Calculated properties

Compound, Symmetry, System, Method, Result
ZrPtSiGe, "Pmn21, orthorhombic", -, optB88-vdW, mean density of states in a window of roughly ±0.4 eV centred on E_F 0.400 states/eV per atom
GaSe, -, "neutral selenium monovacancy (V(Se)) in a sheet, supercell of 36 atoms at an in-plane biaxial strain of -0.8%", revPBE+D3(BJ), CBM depth below vacuum 4.4 eV